Computed values

## Sr2RhCuO6, (100) film, about 10 Å thick, with C for the outermost O
GGA-PBEsol results
mean distance to the nearest neighbour: 1.986 Å
height between the outermost atoms: 11.17 Å
distance from a replaced site to the nearest atom of the rest of the film: 1.650 Å

## WSi, (101) film, about 11 Å thick, with C for the outermost Si
GGA-PBEsol results
mean distance to the nearest neighbour: 2.375 Å
height between the outermost atoms: 8.857 Å
distance from a replaced site to the nearest atom of the rest of the film: 2.131 Å

## Mg4GaSn5 in P4/mmm, No. 123, (101) surface plane, 9.9 Å thin film
r²SCAN results
mean distance to the nearest neighbour: 3.006 Å
distance between the film's outermost nuclei: 9.071 Å
shortest distance between two atoms: 2.899 Å

## InAl3AsSb3 in Cm, (010) surface, 10.8 Å film
HSE results
mean distance to the nearest neighbour: 2.580 Å
distance between the film's outermost nuclei: 9.618 Å
shortest distance between two atoms: 2.427 Å

## VTi3C3N in R3m, No. 160, (11-20) surface plane, 6.0 Å thin film
r²SCAN results
mean distance to the nearest neighbour: 1.979 Å
distance between the film's outermost nuclei: 4.557 Å
shortest distance between two atoms: 1.892 Å

## Co2AlGe2, (0001) film, thickness: approx. 9 Å, indexing: ordered cell, substitution: Ga for outermost Ge
GGA-PBEsol results
mean distance to the nearest neighbour: 2.360 Å
height between the outermost atoms: 8.061 Å
distance from a replaced site to the nearest atom of the rest of the film: 2.471 Å

## Ca5ZnIn4 in P4/mmm, (110) surface, 5.3 Å film
r²SCAN results
remark: doubtful: the cells may differ in a second way, such as a distortion that only some of them made, so their differences needn't come from the stated change
mean distance to the nearest neighbour: 3.203 Å
distance between the film's outermost nuclei: 3.405 Å

## CaRu2GeAs in I4mm, No. 107, (100) surface plane, 6.3 Å thin film
r²SCAN results
mean distance to the nearest neighbour: 2.550 Å
distance between the film's outermost nuclei: 4.328 Å
shortest distance between two atoms: 2.351 Å

## Be2HgZn3S6 in C2, (100) surface, 16.7 Å film
HSE results
mean distance to the nearest neighbour: 2.185 Å
distance between the film's outermost nuclei: 15.66 Å
shortest distance between two atoms: 2.033 Å

## NbV5W4 in P4/mmm, (110) surface, 8.6 Å film
r²SCAN results
mean distance to the nearest neighbour: 2.582 Å
distance between the film's outermost nuclei: 6.495 Å
shortest distance between two atoms: 2.530 Å

## LaYAu4, (101) film, thickness of about 10 Å, with substitution of the outermost Au by Cu
GGA-PBEsol results
mean distance to the nearest neighbour: 2.773 Å
height between the outermost atoms: 7.848 Å
distance from a replaced site to the nearest atom of the rest of the film: 2.568 Å

## SrNi2In2, (001) film, thickness: approx. 10 Å, indexing: ordered cell, substitution: Al for outermost In
GGA-PBEsol results
mean distance to the nearest neighbour: 2.492 Å
height between the outermost atoms: 8.144 Å
distance from a replaced site to the nearest atom of the rest of the film: 2.332 Å

## NiAg2Al4 in I4mm, No. 107, (100) surface plane, 7.1 Å thin film
GGA-PBEsol results
mean distance to the nearest neighbour: 2.565 Å
shortest distance between two atoms: 2.331 Å

## MgLa3Al2 in P4/mmm, (110) surface, 10.6 Å film
r²SCAN results
mean distance to the nearest neighbour: 3.237 Å
distance between the film's outermost nuclei: 8.547 Å
shortest distance between two atoms: 3.166 Å

## SrMg2Au4Al in R-3m, No. 166, (10-10) surface plane, 5.2 Å thin film
r²SCAN results
mean distance to the nearest neighbour: 2.691 Å
distance between the film's outermost nuclei: 6.024 Å
shortest distance between two atoms: 2.497 Å

## Ti2PtSi2 in P4/mbm, (100) surface, 9.3 Å film
r²SCAN results
mean distance to the nearest neighbour: 2.466 Å
distance between the film's outermost nuclei: 8.159 Å
shortest distance between two atoms: 2.317 Å

## Ta3C2 in R-3c, (0001) surface, 9.9 Å film
r²SCAN results
mean distance to the nearest neighbour: 2.109 Å
distance between the film's outermost nuclei: 9.289 Å
shortest distance between two atoms: 2.040 Å

## Ba4SbBr5 in C2/m, No. 12, (110) surface plane, 4.7 Å thin film
HSE results
mean distance to the nearest neighbour: 3.231 Å
distance between the film's outermost nuclei: 3.537 Å
shortest distance between two atoms: 3.196 Å

## BaSrAl2 in Cmcm, No. 63, (110) surface plane, 4.4 Å thin film
r²SCAN results
mean distance to the nearest neighbour: 2.957 Å
distance between the film's outermost nuclei: 4.205 Å
shortest distance between two atoms: 2.538 Å

## NiBiSe, (001) film, thickness of about 9 Å, with substitution of the outermost Bi by As
GGA-PBEsol results
mean distance to the nearest neighbour: 2.416 Å
height between the outermost atoms: 7.468 Å
distance from a replaced site to the nearest atom of the rest of the film: 2.340 Å

## Pb2SnS2Te in P-3m1, No. 164, (10-10) surface plane, 3.7 Å thin film
HSE results
mean distance to the nearest neighbour: 2.659 Å
distance between the film's outermost nuclei: 3.435 Å
shortest distance between two atoms: 2.526 Å

## BaIn4Ge2 in P4_2/mnm, No. 136, (001) surface plane, 4.5 Å thin film
r²SCAN results
mean distance to the nearest neighbour: 2.831 Å
distance between the film's outermost nuclei: 2.635 Å
shortest distance between two atoms: 2.732 Å

## Co2NiTe6 in P-31m, No. 162, sheet, layer number N = 1
r2SCAN+rVV10 results
mean distance to the nearest neighbour: 2.539 Å
height between the outermost atoms: 2.885 Å
lattice constant a: 6.280 Å

## MoPd2 in Cmcm, No. 63, (100) surface plane, 8.2 Å thin film
r²SCAN results
mean distance to the nearest neighbour: 2.711 Å
distance between the film's outermost nuclei: 6.842 Å
shortest distance between two atoms: 2.698 Å